α-Al$_{2}$O$_{3}$ in #167, C-N pair (CO–NO), charge +1, spin 1, about C1 symmetry, nucleus: Al with 5 O at 1.84 to 2.00 Å and 1 C at 2.14 Å, 2.14 Å from the atom with the most spin by PBEsol on HSE06 geometries (remark: the ground state is unsure) → net spin on the atom (in its Voronoi cell) 0.077 electrons
a-In–Ga–Zn–O with cation ratio In:Ga:Zn = 1:4:1, O atom (bonded to 1 Ga and 3 Zn; 3.22 Å from the defect) at an O vacancy holding two H (charge +2; as one H on metal and a hydroxyl; the missing O was bonded to 1 In and 2 Ga; nearest metals Ga at 1.6 Å, Ga at 2.0 Å, In at 2.6 Å, Ga at 3.2 Å and Ga at 3.3 Å) by LAK on r2SCAN geometries (remark: such values missed their lab check; a learned potential made the glass) → quadrupole coupling C_Q of ¹⁷O -1.99 MHz